Calculated properties

PBE gives SnHfTe4 (I-4) (biaxial ε_∥ = +1.2%, (001) plane) an electron effective mass of 0.62 m_0.
rev-vdW-DF2 gives MnCl2 (C2/m) (biaxial ε_∥ = -3%, (001) plane) (remark: doubtful) an electron effective mass of 1.95 m_0.
revPBE predicts that RbCsF2 (P4/mmm) has an electron effective mass of 0.45 m_0.
PBEsol predicts that GeSiO4 (Fmmm) has an electron effective mass of 0.53 m_0.
PW91 gives CdAl2Se2Te2 (C2) (+3% biaxial strain in the (001) plane) an electron effective mass of 0.18 m_0.
LDA predicts that HfTiPb2O6 (P4/mmm) (remark: doubtful) has an electron effective mass of 0.70 m_0.
r2SCAN predicts that cubic AlLaO3 (Pm-3m) (+3% uniaxial strain along [110]) has an electron effective mass of 0.55 m_0.
PBE predicts that PbZrO3 (I4/m) has an electron effective mass of 0.42 m_0.
PBE gives ZrHfPb2O6 (R3m) an electron effective mass of 0.36 m_0.
PBE gives YIn2BN4 (I4/mmm) (remark: doubtful: the gap is so narrow that the bands may be inverted) an electron effective mass of 0.06 m_0.
r2SCAN predicts that InAlPAs (R3m) has an electron effective mass of 0.11 m_0.
PBE predicts that WHfLi2O6 (R3) (uniaxial strain ε = +3.6% along [0001]) (remark: doubtful: the result may have an error that comes from the set-up or the analysis) has an electron effective mass of 1.13 m_0.
PBE predicts that Au3KS2 (C2/m) (biaxial ε_∥ = -0.75%, (001) plane) has an electron effective mass of 0.38 m_0.
AM05 predicts that rock-salt NaBr (Fm-3m) (biaxial ε_∥ = -3.6%, (001) plane) has an electron effective mass of 0.32 m_0.
LDA gives cubic CsO4Cl (F-43m) (uniaxial strain ε = -1% along [110]) an electron effective mass of 0.58 m_0.
LDA gives In2ZnS2Se2 (Cmm2) an electron effective mass of 0.14 m_0.
vdW-DF-cx gives AgSbCl4 (C2/m) ((100) plane strained biaxially by +3%, remaining dimensions unchanged) an electron effective mass of 0.84 m_0.
AM05 gives Li4AsH (I41/a) (uniaxial strain ε = -0.75% along [001]) an electron effective mass of 0.31 m_0.
Measurements on Nb2O5 (α) find an electron mass of 4 m_e (oxygen-deficient, n-type, Seebeck effect). PBEsol predicts that zeta-Nb2O5 (uniaxial strain ε = -1.5% along [100]) has an electron effective mass of 1.23 m_0.
GLLB-SC gives Na4SnO3 (Cc) (-2.4% biaxial strain in the (100) plane) an electron effective mass of 1.46 m_0.
GFN1-xTB (tight binding) gives WMoSSe3 (P3m1) (uniaxial strain ε = -1.5% along [0001]) (remark: doubtful: it relaxed to a cell whose proportions differ from the given one's by over 8%) an electron effective mass of 0.92 m_0.
PBE+D3(BJ) gives In2SeS (R3m) an electron effective mass of 0.10 m_0.
r2SCAN predicts that VAg3O4 (P-1) ((001) plane strained biaxially by +3%, remaining dimensions unchanged) has an electron effective mass of 2.18 m_0.
PBE gives a sheet of W2Se3Te (+3.2% biaxial strain in its plane) an electron effective mass of 0.31 m_0.
LDA predicts that Pb3ZrF10 (Pmmm) has an electron effective mass of 0.47 m_0.
GLLB-SC predicts that ZrHfSi2O8 (I-4m2) has an electron effective mass of 2.31 m_0.
PBE gives InSc3N4 (Cmmm) (uniaxial strain ε = +2% along [001]) an electron effective mass of 0.32 m_0.
TPSS predicts that PbTiBa2O6 (Amm2) ((001) plane strained biaxially by +3%, remaining dimensions unchanged) has an electron effective mass of 0.56 m_0.
vdW-DF-C09 gives SnTiS4 (P3m1) (uniaxial strain ε = -2.25% along [11-20]) (remark: doubtful: the gap is so narrow that the bands may be inverted) an electron effective mass of 0.66 m_0.
PBEsol predicts that Cu2GaAlO4 (C2/m) has an electron effective mass of 0.53 m_0.
PBE predicts that AlFeBi2O6 (R-3) ((0001) plane strained biaxially by +2%, remaining dimensions unchanged) (remark: doubtful) has an electron effective mass of 1.93 m_0.
PBEsol gives TiHfO4 (P21/m) an electron effective mass of 1.73 m_0.